Simulation summary

[harmonic transition-state theory on rev-vdW-DF2] reaction CH2NCH* → CH2N* + CH* on Mo/Si-terminated tetragonal MoSi2(110) (remark: this method missed its lab check on barriers): log10 of the forward rate constant in s⁻¹ (200 °C) = 4.2, log10 of the forward rate constant in s⁻¹ (300 °C) = 5.9, log10 of the forward rate constant in s⁻¹ (400 °C) = 7.0, log10 of the backward rate constant in s⁻¹ (300 °C, per site at unit coverages) = -6.0
[r²SCAN-D4//PBE0-D3(BJ)] the gas-phase reaction Co(iPr-amd)2 + NH3 → Co(NH2)(iPr-amd) + HiPr-amd, iPr-amd: N,N'-diisopropylacetamidinato (remark: not checked against measurements): reaction enthalpy at 298 K = 91.6 kJ/mol
[ωB97M-V//ωB97X-D3(BJ)] gaseous TiH2, name: titanium dihydride (remark: not checked against measurements; a ground state's spin is unsure): adiabatic electron affinity = 0.54 eV
[LAK on r²SCAN geometries] reduced-density amorphous InGaZnO4 (ρ = 4.75 g cm⁻³), O atom (bonded to 2 In, 1 Ga and 1 Zn; 3.04 Å from the defect) at interstitial H (charge +1; as a hydroxyl; nearest metals Zn at 2.3 Å, Zn at 2.4 Å, In at 2.6 Å, Zn at 2.7 Å and Ga at 2.9 Å) (remark: such values missed their lab check; a learned potential made the glass): quadrupole coupling C_Q of ¹⁷O = 3.64 MHz
[ωB97M-V/SMD//B3LYP-D4] HF-induced Si–O bond rupture in aqueous solution for the borosilicate glass model SiF3-OB(OH)2, 3 additional explicit water molecules, 1 M etchant, associative mechanism (remark: this method missed its lab check): gas-phase electronic part of the Gibbs energy barrier at 25 °C = 7.9 kJ/mol, continuum solvation part of the Gibbs energy barrier at 25 °C = -33.8 kJ/mol, zero-point part of the Gibbs energy barrier at 25 °C = 3.8 kJ/mol, thermal enthalpy part of the Gibbs energy barrier at 25 °C = -0.1 kJ/mol, entropic (-TΔS) part of the Gibbs energy barrier at 25 °C = 51.9 kJ/mol
[HSE06 hybrid DFT] anatase (titanium dioxide), Al replacing Ti, charge 0, spin 1/2, about Cs symmetry, nucleus: Al with 6 O at 1.85 to 1.94 Å, part of the defect, 1.94 Å from the atom with the most spin (remark: a lower, rearranged state exists; the isotropic part lacks core polarization): principal ²⁷Al hyperfine value (smallest in size) = -14.8 MHz, principal ²⁷Al hyperfine value (middle in size) = -18.1 MHz, principal ²⁷Al hyperfine value (largest in size) = -18.3 MHz
[r²SCAN-D4//ωB97X-D3(BJ)] gas-phase dissociative ionization e⁻ + Hacnac → CH3NHC(CH)CH3⁺ (rearranged) + CH3CO + 2 e⁻, parent molecule: 4-methylamino-3-penten-2-one: thermochemical threshold energy at 0 K = 9.31 eV
[rev-vdW-DF2] one platinum atom replacing silicon 4.2 Å into CsCl-type RuSi from the (110) facet terminated by ruthenium and silicon: height of Pt above the clean surface's top atoms = -4.21 Å, displacement of Pt from the lattice site = 0.01 Å, distance from Pt to the nearest Ru = 2.57 Å, distance from Pt to the nearest Si = 2.92 Å, Bader charge of Pt = -0.45 e, largest displacement of a host atom = 0.10 Å
[rev-vdW-DF2//r²SCAN+rVV10] (100) surface of Si0.5Ge0.5 in the 2×1 reconstruction with one H at each end of every dimer, etch step (*Si)SiH3 + *Ge-H → *Si + *Ge + SiH4(g) (SiH4 leaving, with a neighbour's H; once the site has reacted with 2 H2), cleaving the 2.35 Å bond of the Si initially bound to H (1.48, 1.48, 1.49 Å) and a second Si (2.35 Å), 1.22 nm² slab cell (remark: r2SCAN+rVV10 missed its lab check on barriers; may include the relief of strain in an etched pit; one random arrangement of the alloy): reverse barrier (from the adsorbed products) = 0.59 eV
[DFT (PBEsol)] Mn-doped tetragonal (P42/nmc) HfO2 with Mn on 3.12% of cation sites and compensating vacancies on 1.56% of O sites, fully relaxed, single Hf31MnO63 SQS (remark: not checked against measurements): shortest edge of the pseudocubic cell = 5.054 Å, middle edge of the pseudocubic cell = 5.074 Å, longest edge of the pseudocubic cell = 5.158 Å
[r²SCAN + Landauer transport] boron at a Σ5 coincidence-site-lattice symmetric tilt boundary in fcc Cu, (210) plane and [001] tilt axis, interstitial solute, areal density 7.0 nm⁻² (remark: this method missed its lab check on pure metals' clean boundaries; may not be converged): specific resistance added to the clean boundary's = 0.276 fΩ m², specific resistance = 0.417 fΩ m², mean electron reflection probability = 32.6 %, Landauer conductance per area = 0.7800 ×10¹⁵ S/m²
[HSE06 on r²SCAN geometries] amorphous multicomponent oxide with In, Ga and Zn cations in a mole ratio of 4:2:3, In atom (bonded to 6 O at 2.08 to 2.24 Å), undefected host, quenched structure no. 5 (remark: such values missed their lab check, which had only other elements; a learned potential made the glass): quadrupole coupling C_Q of ¹¹⁵In = -243 MHz
[HSE06 hybrid DFT] h-boron nitride, Ru in an interstitial position, Δμi = 0 for all elements, relative to the elemental phases (remark: a lower state may be missing; a hybrid suits this metal reservoir poorly; not checked against measurements): formation energy with Fermi level at valence band top (charge -2) = 14.30 eV
[r²SCAN+rVV10//rev-vdW-DF2] CCHCHC adsorbed on O-precovered Ir(111) with 5.8 O atoms per nm², supercell area of 1.03 nm² (remark: the same calculation in rev-vdW-DF2 missed its lab check on clean surfaces): formation energy (against CH4(g) and H2(g)) = 5.13 eV, change in adsorption energy from the clean surface (positive if weaker) = 1.05 eV
[binary-encounter-Bethe (BEB) theory on Hartree-Fock orbitals with an ωB97M-V threshold] gaseous SnH(NMe2), name: (dimethylamido)hydridotin (remark: not checked against measurements): electron-impact ionization rate coefficient (Maxwellian electrons, kT = 2 eV) = 7.4e-16 m³/s, electron-impact ionization rate coefficient (Maxwellian electrons, kT = 3 eV) = 4.5e-15 m³/s, electron-impact ionization rate coefficient (Maxwellian electrons, kT = 5 eV) = 2.3e-14 m³/s, electron-impact ionization rate coefficient (Maxwellian electrons, kT = 10 eV) = 1e-13 m³/s
[r2SCAN meta-GGA] beta-silicon nitride, Sn replacing Si, net charge -2 e (remark: such values missed their lab check): initial-state N 1s binding-energy shift from the perfect crystal (mean over 2 atoms 3.6 Å from the defect's centre) = -0.74 eV, initial-state Si 2p binding-energy shift from the perfect crystal (one atom 3.7 Å from the defect's centre) = -1.85 eV, initial-state Si 2p binding-energy shift from the perfect crystal (one atom 3.8 Å from the defect's centre) = -1.86 eV
[PBE0-D3(BJ)/SMD//B3LYP-D4] aqueous cleavage of the Ga-O bond of Ga(OH)2(H2O)-OZn(OH)(H2O)2 (a cluster model of an oxide of In, Ga, Zn or Sn, such as IGZO or ITO) by oxalic acid, 3 additional explicit H₂O, etchant at 1 mol L⁻¹, path starting with binding of the new group at the metal center (remark: this method missed its lab check; the change with temperature is unreliable; rough, as its top isn't a saddle; the metal has fewer neighbors than in many solids, so may react far more easily than its film; the metal may hold too few waters; ωB97M-V's barriers on metals are below measured ones; forms with a further bridge, which can be much lower, were left out): log10 of the Eyring rate per bond in s⁻¹ (80 °C, 1 mol/L of etchant) = 7.5
[B3LYP-D4/C-PCM with no outer waters] aqueous [IrCl4(H2O)2], octahedral, doublet: O-H bond length of the most positive H = 0.975 Å, zero-point energy = 147.3 kJ/mol, coordination number of Ir = 6
[transition-state theory on optB88-vdW//r²SCAN+rVV10] bare Mo(110), diethylzinc adsorbed on a full inhibitor layer of (dimethylamino)trimethylsilane (bound by SiMe3(NMe2) → SiC5H14N* + ½ H2; 2.0 per nm²), 1.54 nm² cell (remark: not checked against measurements; the adsorbed precursor has a lower state, perhaps behind a barrier; the inhibitors move aside, over an unknown barrier; with estimated vibrations): Arrhenius activation energy of molecular desorption (250 °C) = 0.89 eV, log10 of the rate constant of molecular desorption in s⁻¹ (150 °C) = 6.3, log10 of the rate constant of molecular desorption in s⁻¹ (250 °C) = 8.4, log10 of the rate constant of molecular desorption in s⁻¹ (350 °C) = 9.8
[PBE0-D3(BJ)//ωB97X-D3(BJ)] gas-phase dissociation SiF2(OtBu) → SiF(OtBu) + F (remark: not checked against measurements): bond dissociation energy at 0 K = 4.54 eV
[RPBE//rev-vdW-DF2] dissociation of adsorbed AlCl3I into adsorbed AlCl3 and I on the Al/Sc-terminated Al3Sc(111) surface (remark: this method puts whole depositions too far uphill): reaction energy (each species adsorbed separately) = -0.54 eV
[ωB97M-V//ωB97X-D3(BJ)] loss of I⁻ from gaseous RhOI⁻ to give RhO (remark: not checked against measurements): dissociation energy at 0 K = 2.27 eV
[DD-PBE0 on HSE06 geometries] HfSiO4 [I41/amd], vacancy of O next to a vacancy of O, charge -3, spin 1/2, about C1 symmetry, nucleus: O with 1 Si at 1.71 Å and 2 Hf at 2.08 to 2.17 Å, 3.76 Å from the atom with the most spin (remark: the sign means little, as η is near 1): quadrupole coupling eQVzz/h of ¹⁷O = 2.57 MHz
[detailed balance with unit sticking on rev-vdW-DF2] cod adsorbed on Ru(0001), cod: 1,5-cyclooctadiene (remark: this method missed its lab check on binding energies): log10 of the desorption rate constant in s⁻¹ (200 °C) = -7.3, log10 of the desorption rate constant in s⁻¹ (300 °C) = -2.7, log10 of the desorption rate constant in s⁻¹ (400 °C) = 0.5
[DD-r²SCAN] 4H-silicon carbide [P6_3mc, No. 186], Au in an interstitial position, ground-state structure at each charge state q (remark: not checked against measurements): relaxation volume (charge -1, Fermi level at the valence band top) = 21.1 Å³, relaxation volume (charge -1, Fermi level at the conduction band bottom) = 20.6 Å³, slope of the formation energy with tensile biaxial strain in the (001) plane (charge -1, Fermi level at the valence band top) = -434 meV/%, slope of the formation energy with tensile strain under uniaxial stress along [100] (charge -1, Fermi level at the valence band top, minimum over orientations) = -177 meV/%, slope of the formation energy with tensile strain under uniaxial stress along [100] (charge -1, Fermi level at the valence band top, maximum over orientations) = -171 meV/%
[transition-state theory on rev-vdW-DF2//r²SCAN+rVV10] Si(111), with one Cl on each top Si atom, etch step Cl2(g) → Cl (held as an anion, near the surface but with no covalent bond to it) + Cl (on its neighbour Si and the site's own Si), with the surface's Si-Si (the named bond) parted (the first reaction of Cl2 near the Si-Si back bond of (*Si)2SiCl2; once the site has reacted with 1 Cl2), 1.15 nm² cell (remark: r2SCAN+rVV10 missed its lab check on barriers; an adsorbed atom starts beneath the surface; another bond may react more easily; includes the strain of a crowded layer): log10 of the rate of crossing the barrier in s⁻¹ (from the gas at 1 Torr, per free site, 25 °C) = -13.9, log10 of the rate of crossing the barrier in s⁻¹ (from the gas at 1 Torr, per free site, 250 °C) = -6.8, log10 of the rate of crossing the barrier in s⁻¹ (from the gas at 1 Torr, per free site, 600 °C) = -2.9, log10 of the rate constant of crossing the barrier in s⁻¹ (from the adsorbed state, 25 °C) = -7.2, log10 of the rate constant of crossing the barrier in s⁻¹ (from the adsorbed state, 250 °C) = 1.0
[r²SCAN-D4/SMD//B3LYP-D4] reaction Si(OH)F2-OH + H2O (Si–O cleavage, aq), alternative associative route rather than the lowest found, in neat water with 3 additional explicit waters (remark: this method missed its lab check; the vibrations don't confirm a saddle): Gibbs energy barrier at 25 °C (largest rise from the reactants or any minimum reached first) = 60.5 kJ/mol
[HSE06 on r²SCAN geometries] amorphous In-Ga-Zn oxide (In:Ga:Zn = 2:1:2), Zn atom (neighbours O at 1.95, 1.99, 2.00 and 2.05 Å; H at 1.69 Å; nearest metal Zn at 2.96 Å; 1.69 Å from the defect) at interstitial H (charge 0; as H on metal; nearest metals Zn at 1.7 Å, In at 2.0 Å, Zn at 3.1 Å, In at 3.2 Å and Ga at 3.3 Å) (remark: a learned potential made the glass; the structure isn't a minimum in HSE06; the isotropic part lacks core polarization; this form is never the stable one in HSE06): isotropic ⁶⁷Zn hyperfine coupling = -60.6 MHz, principal ⁶⁷Zn hyperfine value (smallest in size) = -40.8 MHz, principal ⁶⁷Zn hyperfine value (middle in size) = -61.0 MHz, principal ⁶⁷Zn hyperfine value (largest in size) = -80.0 MHz
[HSE06 hybrid DFT] Si dangling bond (backed by two N and one O) with added OH near the interface of Si4O5N2 on Si(001), depth in a-Si4O5N2 = 4.1 Å, relative to interface 1 (remark: one site in one model; the site was built around H, so may be tight; a lower structure may be missing; not checked against measurements): passivation reaction energy (negative if exothermic) exchanging atoms with O2 molecules and H2 molecules (Fermi level at mid-gap of Si) = -3.71 eV, passivation reaction energy (negative if exothermic) from H2O, releasing 1/2 H2 (Fermi level at mid-gap of Si) = -1.10 eV
[LDA on r²SCAN+rVV10 geometries] free-standing (111) slab of cubic (Fm-3m) ZrO2 with 5 cation layers, double-sided H2O adsorption, 4 per side per 45 Å² cell (remark: not checked against measurements; the film left that phase as it relaxed, and what it became depends on the search): excess energy per surface area (mean of both faces, relative to the crystal and free H2O at 0 K) = -0.809 J/m², energy relative to the bulk monoclinic (P21/c) phase and free H2O at 0 K = -130.8 meV per cation
[r²SCAN + transition-state theory with r²SCAN vibrations] Pd2Si (palladium silicide) [P-62m, No. 189], 0.2 at.% Si-rich (remark: this method missed its lab check on diffusion in compounds; the vibrations may not be converged with the k-points; the crystal distorts easily, so it may depend on the cell; may be far off, as the crystal is nearly unstable; a lower path may exist): log10 of the net-transport (not tracer) diffusivity of Si in cm²/s at 100 °C (along c) = -5.6, log10 of the net-transport (not tracer) diffusivity of Si in cm²/s at 300 °C (along c) = -5.6, log10 of the net-transport (not tracer) diffusivity of Si in cm²/s at 400 °C (along c) = -5.6, prefactor of the net-transport (not tracer) diffusivity of Si (along c) = 3e-06 cm²/s
[transition-state theory on rev-vdW-DF2//r²SCAN+rVV10] model SiOCH: methylated a-SiO2, 2.8 Si-CH3 nm⁻², 1.4 OH nm⁻², bis(cyclopentadienyl)cobalt adsorbed on a full inhibitor layer of (dimethylamino)trimethylsilane (bound by SiMe3(NMe2) + H* → SiC3H9* + C2H7N; 0.7 per nm²), 1.45 nm² supercell, gas pressure 10 Pa (remark: not checked against measurements; one patch of a glass that a learned potential made; the slab may have a lower form; with estimated vibrations): log10 of the equilibrium fractional coverage by the intact molecule, ignoring reactions (250 °C) = -7.7